First-principles data

Compound; Symmetry; Case; Method; Remark; Result
baddeleyite-type hafnium oxide; -; Ca_Hf, total spin moment of 0 μB in the 0 charge state and 1 μB in the -1 charge state, with a metastable structure in the -1 charge state; hybrid DFT (HSE06); "one charge is never the lowest (negative U); the carrier changes its orbital on the way; one vibration describes it poorly; the host also self-traps holes; from an extrapolated curve; such barriers missed their lab check, and real ones can be far lower"; Marcus capture barrier (hole capture at charge -1) 0.27 eV
AlN (aluminum nitride); -; Hg_Al, N↑ − N↓ equivalent to 2 μB at q = +1 and 1 μB at q = 0; hybrid DFT (HSE06); such barriers missed their lab check, and real ones can be far lower; Marcus capture barrier (hole capture at charge 0) 0.00 eV
baddeleyite (zirconia); -; Re_Zr, N↑ − N↓ equivalent to 2 μB at q = +1 and 3 μB at q = 0; hybrid DFT (HSE06); "a lower electronic state was found; such barriers missed their lab check, and real ones can be far lower"; Marcus capture barrier (electron capture at charge +1) 0.11 eV
InGaZnO4 (IGZO); P2/m; (V_Zn + H_i) complex, ordered cations, spin moment of 1 μB in the 0 charge state and 0 μB in the -1 charge state; DD-r2SCAN; "one charge is never the lowest (negative U); from an extrapolated curve; such barriers missed their lab check, and real ones can be far lower"; "Marcus capture barrier (electron capture at charge 0) 0.23 eV; classical capture barrier from the configuration-coordinate curves (hole capture at charge -1) 0.00 eV; Marcus capture barrier (hole capture at charge -1) 0.00 eV"
4H-SiC; P63mc; interstitial Ti, net spin 3 μB at charge +1 and 2 μB at charge 0; HISS; "the spin is unsure; such barriers missed their lab check, and real ones can be far lower"; Marcus capture barrier (electron capture at charge +1) 0.00 eV
GaN (gallium nitride); -; V_Ga, total spin moment of 0 μB in the +1 charge state and 1 μB in the 0 charge state, with a metastable structure in the 0 charge state; hybrid DFT (HSE06); "the spin is unsure; may be a broken-symmetry spin state; such barriers missed their lab check, and real ones can be far lower"; Marcus capture barrier (hole capture at charge 0) 0.03 eV
alpha-quartz silica; -; Os_Si, N↑ − N↓ equivalent to 1 μB at q = +1 and 0 μB at q = 0; DFT (r2SCAN); "the spin is unsure; such barriers missed their lab check, and real ones can be far lower"; "Marcus capture barrier (electron capture at charge +1) 2.09 eV; Marcus capture barrier (hole capture at charge 0) 0.49 eV"
zinc-blende Si0.5Ge0.5; F-43m; vanadium interstitial defect, chemically ordered alloy, total spin moment of 2 μ_B in the +1 charge state and 1 μ_B in the 0 charge state, with the +1 state in a metastable geometry; hybrid DFT (HSE06); "a lower electronic state was found; the spin is unsure; the carrier changes its orbital on the way; such barriers missed their lab check, and real ones can be far lower"; "Marcus capture barrier (electron capture at charge +1) 0.01 eV; Marcus capture barrier (hole capture at charge 0) 1.50 eV"
MgO (magnesium oxide); -; P_O, N↑ − N↓ equivalent to 0 μB at q = +3 and 1 μB at q = +2; DD-r2SCAN; "it has rearranged away from the named sites; a lower electronic state was found; one charge is never the lowest (negative U); the carrier changes its orbital on the way; one vibration describes it poorly; such barriers missed their lab check, and real ones can be far lower"; "Marcus capture barrier (electron capture at charge +3) 0.25 eV; classical capture barrier from the configuration-coordinate curves (hole capture at charge +2) 0.02 eV; Marcus capture barrier (hole capture at charge +2) 0.01 eV"
zinc-blende InP; F-43m; vacancy of In, net spin 1 μB at charge 0 and 2 μB at charge -1, in a metastable form at charge 0; hybrid DFT (HSE06); "the same atoms are lower as another defect; may be a broken-symmetry spin state; the spin is unsure; other motions may carry the capture; from an extrapolated curve; such barriers missed their lab check, and real ones can be far lower"; Marcus capture barrier (electron capture at charge 0) 0.34 eV
Si (silicon); -; Ag_Si, N↑ − N↓ equivalent to 1 μB at q = 0 and 2 μB at q = -1; DD-r2SCAN; "the spin is unsure; other motions may carry the capture; such barriers missed their lab check, and real ones can be far lower"; Marcus capture barrier (hole capture at charge -1) 0.82 eV
monoclinic gallium oxide; -; V_Ga, on Ga bonded to 4 O at 1.84 Å on average, magnetization 2 μB per cell at charge -1 and 1 μB per cell at charge -2, not the lowest-energy form at charge -2; HISS; "one charge is never the lowest (negative U); such barriers missed their lab check, and real ones can be far lower"; Marcus capture barrier (electron capture at charge -1) 0.20 eV